DFT results

Formula, Symmetry, Functional, Surface energy [J/m²]
(010) Cs1 In1 O6 Zr2 surface, Immm, r2SCAN+rVV10, 0.43